amorphous SiO2 with 4.1 F per nm², etch step (*O)2SiF2 + FNO(g) → (*O)SiF3 + *ONO (FNO breaking the Si-O back bond; once the site has reacted with 1 HF), at the Si that starts bonded to F at 1.56, F at 1.57, O at 1.60 and O at 1.60 Å, whose 1.60 Å bond breaks, 1.45 nm² cell; transition-state theory on rev-vdW-DF2//r²SCAN+rVV10 (remark: r2SCAN+rVV10 missed its lab check on barriers; a lower path may exist; one patch of a glass that a learned potential made; one site of one small amorphous model; the surface is metastable, as it has a lower form); log10 of the rate of crossing the barrier in s⁻¹ (from the gas at 1 Torr, per free site, 25 °C): -0.6; log10 of the rate of crossing the barrier in s⁻¹ (from the gas at 1 Torr, per free site, 250 °C): -0.1; log10 of the rate of crossing the barrier in s⁻¹ (from the gas at 1 Torr, per free site, 600 °C): 0.4; log10 of the rate constant of crossing the barrier in s⁻¹ (from the adsorbed state, 25 °C): 5.4; log10 of the rate constant of crossing the barrier in s⁻¹ (from the adsorbed state, 250 °C): 7.8; log10 of the rate constant of crossing the barrier in s⁻¹ (from the adsorbed state, 600 °C): 9.1